{"compound": "BiSbTe2S", "space_group": "Cm", "method": "PBE+D3(BJ)", "mixing enthalpy with respect to R3m BiSbTe3 and R3m BiSbS3 [meV atom⁻¹]": 25.06}
{"compound": "Bi2S3Sb2Te3", "space_group": "Cm, No. 8", "method": "PBE+D3", "remark": "doubtful: it includes the strain energy of another functional's geometry", "mixing enthalpy with respect to R3m BiSbTe3 and R3m BiSbS3 [meV atom⁻¹]": 35.38}